crystal  space group  functional  result
YbBrF  P4/nmm  r2SCAN meta-GGA  calculated density 7.35 g/cm³; formation energy with respect to competing phases -49 meV atom⁻¹
Cs2CoTlH6  Fm-3m  r2SCAN meta-GGA  calculated density 5.57 g/cm³; crystal binding energy relative to isolated atoms 2.34 eV per atom
LaRhSn  Pnma  r2SCAN meta-GGA  calculated density 8.58 g/cm³; crystal binding energy relative to isolated atoms 5.14 eV per atom; electronic density of states at the Fermi level N(E$_F$) 0.286 per eV per atom
LiCaSiB$_7$  Pmc2$_1$  r2SCAN meta-GGA  calculated density 2.22 g/cm³; crystal binding energy relative to isolated atoms 5.45 eV per atom; electronic density of states at the Fermi level N(E$_F$) 0.10 per eV per atom